DFT results

Crystal	Symmetry	Method	B0 [GPa]
Rb2Ag2ThO4	C2/m	GGA-PBEsol	54